Simulation summary

According to harmonic transition-state theory on rev-vdW-DF2, the elementary step SiI3N(C(CH3)(NCH3))(CH3)* → SiI2N(C(CH3)(NCH3))(CH3)* + I* on CoSi(100) with mixed Co/Si termination (remark: this method missed its lab check on barriers; the saddle is mainly another motion than the bond's breaking) has a log10 of the backward rate constant in s⁻¹ (300 °C, per site at unit coverages) of -3.7 and a log10 of the reaction probability per collision from the gas (300 °C) of 0.0.
According to r2SCAN+rVV10, an adsorbed Rh 2-mer on O-modified Ru(0001) (2×2 adlayer, θ = 1/4, hcp threefold sites) (lowest-lying isomer found, unreacted with the support) (remark: this method missed its lab check; the program warned about an electronic state; the slab's magnetism may be an artefact) has a binding energy per atom against isolated adatoms (positive if bound) of 0.30 eV and an energy to detach one atom as an isolated adatom of 0.61 eV.
According to r2SCAN, a defect pair of an interstitial fluorine atom and a tin-for-germanium substitution in zinc-blende Si0.5Ge0.5 (ordered alloy, q = -1) (remark: such values missed their lab check; one k-point can split like atoms by about 0.3 eV; the frozen core may make Si's shifts 10 to 20% too large) has an initial-state Si 2p binding-energy shift from the perfect crystal (one atom 0.4 Å from the defect's centre) of -0.08 eV, an initial-state Si 2p binding-energy shift from the perfect crystal (mean over 3 atoms 4.0 Å from the defect's centre, the lower in value of 2 sorts there) of -0.42 eV and an initial-state Si 2p binding-energy shift from the perfect crystal (mean over 3 atoms 4.0 Å from the defect's centre, the higher in value of 2 sorts there) of -0.30 eV.
At the r2SCAN level, an In atom (bonded to 5 O; 3.19 Å from the defect) at interstitial H (charge +1; as a hydroxyl; nearest metals Ga at 2.4 Å, Zn at 2.6 Å, Ga at 3.2 Å, In at 3.2 Å and Ga at 3.4 Å) in reduced-density amorphous InGaZnO4 (ρ = 4.75 g cm⁻³) (remark: not checked against measurements; a learned potential made the glass; includes a lasting rearrangement of the glass; without the cell's charged background, about 0.2 eV higher per unit of positive charge; with the core hole its sign may differ) shows an initial-state In 1s binding-energy shift (relative to its element's mean in the defect-free film) of -0.34 eV and an initial-state In 1s binding-energy shift (relative to the same atom without the defect) of -0.02 eV.
At the PBEsol level, adsorbed atomic S on the (111) surface of Ag (Fm-3m) (unreconstructed, with the B step (close-packed, with a triangular microfacet), on the vicinal (332) surface with terraces 13.2 Å wide, one S per 8.6 Å of step, with S at the step, in an fcc hollow, bonded to 2 Ag of the step's edge and 1 Ag of the terrace) shows a height above the unrelaxed step edge of 1.58 Å, an offset from the unrelaxed step edge towards the lower terrace of -0.78 Å and a shortest S-Ag distance of 2.39 Å.
At the r2SCAN level, an O atom (bonded to 2 In and 2 Zn; 3.22 Å from the defect) at interstitial H (charge +1; as a hydroxyl; nearest metals Zn at 2.4 Å, Zn at 2.5 Å, Zn at 2.5 Å, Zn at 2.5 Å and In at 2.6 Å) in indium zinc oxide (amorphous, 1 In per 3 Zn) (remark: such values missed their lab check; a learned potential made the glass) shows a quadrupole coupling C_Q of ¹⁷O of -1.18 MHz and a field-gradient asymmetry η of 0.13.
According to rev-vdW-DF2, Sb in place of one Si atom in the top plane of the Si-terminated PtSi(011) surface (axes b < a < c) (remark: this method missed its lab check on pure metals) has a substitution energy (Sb taken from gaseous SbH3 minus 3/2 H2, Si returned to solid Si) of -2.05 eV and a segregation energy (from the like site 5.1 Å deep, negative if this site is favored) of -2.13 eV.
At the LAK on r2SCAN geometries level, a Zn atom (bonded to 3 O and 1 H; to 4 O without the defect; 1.71 Å from the defect) at an O vacancy holding two H (charge 0; as two H on metals; the missing O was bonded to 1 Ga and 2 Zn; nearest metals Zn at 1.8 Å, Zn at 1.9 Å, Ga at 2.4 Å, Zn at 3.3 Å and Ga at 3.3 Å) in amorphous phase of In-Ga-Zn-O with 1:1:4 cation stoichiometry (remark: such values missed their lab check; a learned potential made the glass) shows a quadrupole coupling C_Q of ⁶⁷Zn of -19.6 MHz.
According to optB88-vdW//rev-vdW-DF2, adsorbed SiF2I on Si-terminated NiSi2(111) (remark: the same calculation in rev-vdW-DF2 missed its lab check) has a formation energy (against HF(g), SiH4(g), HI(g) and H2(g)) of -4.14 eV.
According to HSE06-D3(BJ)//r2SCAN+rVV10, the reaction Si2H6(g) + H* → SiH3* + SiH4(g) (exchange with a surface group; the molecule's Si atom gives one of its own H atoms to the leaving group, and takes the surface's) at a surface Ge atom on Ge(111) surface covered with adsorbed hydrogen (surface cell area 1.25 nm²) (remark: not checked against measurements) has an adsorption energy before reaction (negative if bound) of -0.34 eV, a reaction energy (from the separated reactants to the separated products) of -0.52 eV, a reaction energy (from the separated reactants to the adsorbed products, before desorption) of -0.76 eV and a desorption energy of the gaseous product of 0.24 eV.
According to rev-vdW-DF2, an adlayer of NO on Rh(111) (1.01 nm² cell) (remark: lies above a mixture of thinner and denser layers in rev-vdW-DF2) has a mean adsorption energy per adsorbate (negative if bound) (13.9 per nm²) of -2.07 eV.
According to PBE0-D3(BJ)//ωB97X-D3(BJ), the gas-phase DEA reaction WHCl + e⁻ → WCl⁻ + H (remark: not checked against measurements) has a thermochemical threshold energy at 0 K of 1.54 eV.
At the r2SCAN-D4/SMD//B3LYP-D4 with no outer waters level, the aqueous conversion of [Sr(H2O)9]²⁺ (tricapped trigonal prismatic, singlet) to [Sr(H2O)7]²⁺ (capped trigonal prismatic, singlet) (balanced by liquid water) (remark: not checked against measurements) shows a standard Gibbs energy change at 25 °C of 3.9 kJ/mol.
At the r2SCAN level, Gd-doped wurtzite Al0.83Sc0.17N with Gd on 4.17% of cation sites (zero stress, one Al38Sc8Gd2N48 special quasirandom structure (SQS), single-domain) (remark: not checked against measurements) shows an elastic constant C11 of 328 GPa, an elastic constant C12 of 140 GPa, an elastic constant C13 of 122 GPa, an elastic constant C33 of 278 GPa and an elastic constant C44 of 100 GPa.
At the transition-state theory on r2SCAN+rVV10 level, the reaction [C8H17S]* + MoCl5 → Cl* + [C8H17S]MoCl4 at a full inhibitor layer of 1-octanethiol (bound by OctSH + OH* → C8H17S* + H2O; 4.5 per nm²), less one molecule per cell, on amorphous Al2O3 film surface with an areal OH density of 7.2/nm² (at a gas pressure of 10 Pa, in a 1.11 nm² simulation cell) (remark: not checked against measurements; in the adsorbed product the ligand only bridges to the surface; one patch of a glass that a learned potential made; the slab has a lower form; with estimated vibrations) shows a Arrhenius activation energy of desorption of the gaseous product (400 °C) of 1.17 eV, a log10 of the prefactor of desorption of the gaseous product in s⁻¹ (400 °C) of 21.7 and a log10 of the rate constant of desorption of the gaseous product in s⁻¹ (400 °C) of 13.0.
According to ωB97X-D3(BJ), gaseous Se(OH)(OMe) (name: hydroxo(methoxo)selenium) has a shortest Se-O distance (center to ligand) of 1.770 Å, a longest Se-O distance (center to ligand) of 1.784 Å and a O-Se-O angle of 100 degrees.
According to ωB97X-D3(BJ), the gas-phase protolysis Rh(CH2CHCH2)3 + (CH3)3CNH2 → Rh((CH3)3CNH)(CH2CHCH2)2 + CH3CHCH2 has an activation entropy at 298 K and 1 bar (from separated reactants, singlet path) of -201.9 J/(mol K) and a zero-point contribution to the activation enthalpy (from separated reactants, singlet path) of -4.9 kJ/mol.
At the r2SCAN+rVV10 level, restructured a-SiO2 with OH groups after adsorption of 5.5 HCl molecules per nm² (surface unit cell of 1.45 nm²) (remark: a rebuilt layer, which a real surface needn't reach; from a provisional projection; one patch of a glass that a learned potential made) shows a mean H-O ICOHP (added H bonded to 1 O) of -8.78 eV and a mean H-O bond order ICOBI (added H bonded to 1 O) of 0.70.
At the rev-vdW-DF2 level, adsorbed AlH(CH3) on Al-terminated Al3Ta(110) shows a net Bader charge on the adsorbate of -0.31 e, a work function change on adsorption (one adsorbate per 1.4 nm²) of 0.00 eV and a highest harmonic wavenumber of the adsorbate of 3011 cm-1.
At the scalar-relativistic r2SCAN level, an isolated Mo⁰–Bi⁰ atom pair (lowest state found, head-on (180° c.m. scattering), c.m. energies) (remark: not checked against measurements) shows a distance of closest approach (at 300 eV) of 1.003 Å, a distance of closest approach (at 1000 eV) of 0.749 Å and a distance of closest approach (at 3000 eV) of 0.547 Å.
According to DD-PBE0 on r2SCAN+rVV10 geometries, a (100) TiO2/SnO2 SL (anatase) (1 and 1 cation planes in turn, stress-free, space group Pmma) (remark: not checked against measurements) has a calculated band gap of 3.84 eV.
According to ωB97X-D3(BJ), an intermediate of the gas-phase ligand exchange RhCl3 + AlI3 → RhCl2I + AlClI2 (singlet, with both the old and the new bonds) (remark: a ground state's spin is unsure) has an entropy at 298 K and 1 bar relative to the separated reactants of -186.8 J/(mol K).
According to CCSD(T)//ωB97X-D3(BJ), the gas-phase DEA reaction RuF2 + e⁻ → RuF⁻ + F (remark: not checked against measurements) has a thermochemical threshold energy at 0 K of 3.77 eV.
According to r2SCAN+rVV10, SiMe3Cl adsorbed on bare NiAl(110) (coverage 1.08 per nm², intact) has a net Bader charge on the adsorbate of -0.05 e and a work function change on adsorption of -0.74 eV.